Simulation summary

| crystal | method | remark | base-10 logarithm of the high-pressure limiting rate constant (in s⁻¹) at 300 °C | base-10 logarithm of the high-pressure limiting rate constant (in s⁻¹) at 400 °C |
|---|---|---|---|---|
| gas-phase reaction Zr(NiPr2)(OMe)3 → ZrH(OMe)3 + iPrN=CMe2 | transition-state theory on r2SCAN-D4//PBE0-D3(BJ) | not checked against measurements; the saddle lies below the separated products | -0.9 | 1.2 |